We ran r²SCAN on Re diffusion along the [1-210] symmetric tilt boundary with a (10-11) boundary plane in hcp Ru (remark: this method missed its lab check) and found that its relative energy of substitutional Re, referenced to the most stable Re state there is 0.00 eV and its ΔE(Re_Ru–V_Ru) vs. the lowest-energy Re configuration there is 1.96 eV.